formula & symmetry & system & functional & remark & formation energy [eV/atom] & experiment \\
\hline
trigonal Pb$_2$CdSTe$_2$ & P$\bar{3}$m1 & - & HSE06 & doubtful: it includes the strain energy of another functional's geometry & -0.46 & - \\
orthorhombic Sc$_2$Se$_2$Te & Immm & - & r²SCAN & - & -1.78 & - \\
cubic CaScZnGa & F$\bar{4}$3m & - & LDA & - & -0.41 & - \\
tetragonal Nb$_3$Ni$_2$ & I4/mmm & - & LDA & doubtful: it includes the strain energy of another functional's geometry & -0.11 & - \\
orthorhombic Pb$_3$CaTe$_4$ & Cmmm & - & PBEsol & - & -0.68 & - \\
NiAs-type MgSe & P63/mmc & - & MACE-MPA-0+D3(BJ) (machine-learned potential) & - & -1.32 & MgSe (phase not stated): formation enthalpy = -272.9 kJ/mol \\
GeCdSn2SbAs3 & Cm & - & PBEsol+D3 & doubtful: it includes the strain energy of another functional's geometry & 0.08 & - \\
tetragonal BeCdGe$_2$P$_4$ & I$\bar{4}$ & - & PBEsol & - & -0.15 & - \\
Ti2Cu2C & R-3m & - & r²SCAN & - & -0.35 & - \\
tetragonal Cr$_2$NiPt$_5$ & I4/mmm & - & rev-vdW-DF2 & doubtful: it includes the strain energy of another functional's geometry & -0.20 & - \\
orthorhombic Al$_5$Si & Cmmm & - & PET-MAD-S 1.6 (machine-learned potential) & - & 0.10 & - \\
orthorhombic ZrW$_2$Si$_6$ & C222 & - & HSE06 & - & -0.37 & - \\
trigonal In$_2$Al$_2$PBi$_3$ & P3m1 & - & r²SCAN & - & -0.08 & - \\
rhombohedral HfZn$_3$Ga$_3$ & R$\bar{3}$m & - & r2SCAN+SOC & - & -0.19 & - \\
W2Re & Cmmm & - & AM05 & doubtful: it includes the strain energy of another functional's geometry & 0.07 & - \\
rhombohedral ordered HgSe$_{0.4}$Te$_{0.6}$ & R3m & - & LDA & - & -0.15 & - \\
tetragonal LuMnNO & P4/mmm & - & r2SCAN+rVV10 & not the ground state & -2.07 & - \\
Au3Pt & I4/mmm & - & HSE06 & - & 0.02 & - \\
tetragonal KNaLiVSe$_4$ & I$\bar{4}$ & - & r²SCAN & - & -1.14 & - \\
tetragonal VAgGa & P4/nmm & - & vdW-DF2 & doubtful: it includes the strain energy of another functional's geometry & 0.10 & - \\
Ca3AsBr3 & Pm-3m & - & MS0 & - & -1.97 & - \\
tetragonal CaC$_4$S$_4$ & I4$_1$/amd & - & SevenNet-0+D3(BJ) (machine-learned potential) & - & -0.01 & - \\
tetragonal Mg$_2$Si & P4/nmm & - & vdW-DF3-opt2 & - & -0.08 & Mg2Si (cubic, Fm-3m): formation enthalpy = -63.59 kJ/mol \\
gamma-MgH2 & Pbcn & started as Pca21 & RPA@r2SCAN & - & -0.29 & MgH2 (P42/mnm): formation enthalpy = -75.3 kJ/mol (298.15 K) \\
MgHf2Sn & P4/mmm & - & PET-MAD-S 1.6 (machine-learned potential) & - & -0.21 & - \\
Ti2Ru & P-3m1 & - & r²SCAN & - & -0.54 & - \\
tetragonal AgCuBi & I4mm & - & MS-PBEl & - & 0.20 & - \\
tetragonal IrRhPt$_4$Al$_6$ & I4/mmm & - & PBEsol & - & -0.96 & - \\
monoclinic ordered Zn$_{0.75}$Hg$_{0.25}$S$_{0.25}$Se$_{0.25}$Te$_{0.5}$ & Cm & - & AM05 & - & -0.43 & - \\
tetragonal BaPt$_2$As & I$\bar{4}$2d & - & r²SCAN & - & -0.90 & - \\
trigonal Ti$_3$MoAl$_2$C$_2$ & P3m1 & - & OFR2 & - & -0.70 & - \\
tetragonal Rb$_2$ZrClI$_5$ & I4mm & - & PET-MAD-S 1.6 (machine-learned potential) & - & -1.69 & - \\